Calculated properties

Compound; Symmetry; Case; Functional; Result
tetragonal silver gallium oxide; I-42d; ε = +2.4% along [110], all other strain components zero; SevenNet-0 (machine-learned potential); "E(ε) − E(0) 3.605 meV/atom; uniaxial stress σ (positive in tension) 3.296 GPa"
tetragonal GeSi7; I-42m; under biaxial strain of +3% in the (001) plane, other dimensions fixed; r2SCAN meta-GGA; "E(ε) − E(0) 23.84 meV/atom; average in-plane normal stress (+ tensile, − compressive) 5.891 GPa"
rhombohedral cadmium sulfide; R3m; (0001) biaxial strain, ε = +0.75%; Stillinger-Weber (force field); "E(ε) − E(0) 1.159 meV/atom; average in-plane normal stress (+ tensile, − compressive) 1.000 GPa"
rhombohedral potassium niobate; R3m; under biaxial strain of +2.4% in the (11-20) plane, other dimensions fixed; PET-OMat-S+D3(BJ) (machine-learned potential); "E(ε) − E(0) 11.26 meV/atom; average in-plane normal stress (+ tensile, − compressive) 5.166 GPa"
rhombohedral IrKS2; R3m; ε_[0001] = +1.5%, uniaxial; DFT-LDA; "E(ε) − E(0) 1.148 meV/atom; uniaxial stress σ (positive in tension) 1.287 GPa"
rhombohedral AsGa3InP3; R3m; (0001) biaxial strain, ε = -1.5%; GFN1-xTB (tight binding); "E(ε) − E(0) 4.536 meV/atom; average in-plane normal stress (+ tensile, − compressive) -2.112 GPa"
4H-tin disulfide; -; (0001) biaxial strain, ε = +1.5%; r2SCAN+D3(BJ); "E(ε) − E(0) 4.943 meV/atom; average in-plane normal stress (+ tensile, − compressive) 2.300 GPa"
fcc copper; -; ε_[001] = -2%, uniaxial; GFN1-xTB (tight binding); "E(ε) − E(0) 0.417 meV/atom; uniaxial stress σ (positive in tension) -0.477 GPa"
Bi2O2Se; I4/mmm; +1% uniaxial strain along [100], other dimensions held; PET-OMat-S (machine-learned potential); "E(ε) − E(0) 0.843 meV/atom; uniaxial stress σ (positive in tension) 1.258 GPa"
rhombohedral AlB2GaN4; R3m; (0001) biaxial strain, ε = +0.5%; LAK; "E(ε) − E(0) 0.432 meV/atom; average in-plane normal stress (+ tensile, − compressive) 2.760 GPa"
trigonal Br6CsLiRbRh; P3m1; (11-20) biaxial strain, ε = -1.5%; DFT (PBEsol); "E(ε) − E(0) 1.148 meV/atom; average in-plane normal stress (+ tensile, − compressive) -0.423 GPa"
orthorhombic Ca2S4Th; Cmmm; ε_[001] = -3%, uniaxial; MS-PBEl; "E(ε) − E(0) 7.475 meV/atom; uniaxial stress σ (positive in tension) -2.731 GPa"
Li2O; Pnma; -1.2% biaxial strain in the (001) plane; vdW-DF2; "E(ε) − E(0) 1.356 meV/atom; average in-plane normal stress (+ tensile, − compressive) -2.210 GPa"
alpha-lead dioxide; -; ε = +1% along [100], all other strain components zero; SCAN; "E(ε) − E(0) 1.221 meV/atom; uniaxial stress σ (positive in tension) 2.192 GPa"
trigonal Ga3InPSb3; P3m1; ε_[0001] = +1%, uniaxial; r2SCAN meta-GGA; "E(ε) − E(0) 0.998 meV/atom; uniaxial stress σ (positive in tension) 1.139 GPa"
BaSr3Mg2As4; Cm; +1.5% uniaxial strain along [001]; DFT (PBEsol); "E(ε) − E(0) 0.897 meV/atom; uniaxial stress σ (positive in tension) 0.665 GPa"